Simulation summary

According to WC, Sr2PdCuAs2 in P-6m2 has a DOS within ~0.2 eV of E$_F$ of 0.287 states/eV per atom.
According to AM05, Li$_4$HF$_3$ in Pm$\bar{3}$m, cubic (remark: without LO-TO splitting) has a maximum zone-center phonon frequency (no LO-TO splitting) of 936 cm^-1.